DFT results

## AlN (aluminium nitride), substitutional nickel impurity at the aluminum site (Ni_Al), charge state -1, 2 unpaired electrons, free-carrier scattering neglected, defect concentration 1 × 10²⁰ cm⁻³
HSE06 (partly with r2SCAN force constants) + T-matrix and Boltzmann transport results
remark: the same calculation in r2SCAN missed its lab check on dopants that give free carriers; the defect's scattering is probably a little low; leaves out scattering by the defect's spin or reorientation; from a small supercell, whose images affect the defect strongly; the force constants are rough
mean phonon-defect scattering rate (2 THz): 6.6 ns⁻¹
mean phonon-defect scattering rate (3 THz): 150 ns⁻¹
mean phonon-defect scattering rate (4 THz): 160 ns⁻¹
mean phonon-defect scattering rate (6 THz): 130 ns⁻¹
mean phonon-defect scattering rate (8 THz): 88 ns⁻¹
mean phonon-defect scattering rate (12 THz): 96 ns⁻¹

## α-cristobalite SiO2(101) surface with 4.9 single silanol groups per nm², band of the O-H stretch of weakly hydrogen-bonded OH bonded to Si (the higher in wavenumber of 2 such; 3 modes per cell) at the reacting site after the step O-SiMe3* + [AlMe2(OiPr)]2 → O-Al2Me3(OiPr)2* + SiMe4 (earlier: SiMe3(NMe2) binds at O-H and loses NMe2 as HNMe2), cell covering 1.6 square nanometres
r2SCAN+rVV10 results
remark: not checked against measurements; the product may have lower forms
infrared intensity (per cell, field normal to the surface): 76 km/mol

## substrate-free HfO2 film 2 cation layers thick, cut parallel to the (001) plane of the monoclinic P21/c crystal, 2 F in place of one O, substitution density 2 per 26 Å² on each surface
HSE06 on r2SCAN+rVV10 geometries results
remark: not checked against measurements; the bare film is only metastable
energy change from the bare film (per O replaced by 2 F, taking up HF and giving off H2O, negative if favorable): -2.334 eV
change in ionisation energy from the bare film (from the bulk band edge, mean of both faces): 2.36 eV

## bare Cu(111), reaction SiH3(NiPr2) → SiH3* + NiPr2* (dissociative adsorption), 0.88 nm² cell
r2SCAN+rVV10 results
Bader charge of the reacting Cu atom at the transition state: 0.23 e
Bader charge of the reacting Si atom at the transition state: 1.94 e
Bader charge of the reacting N atom at the transition state: -1.04 e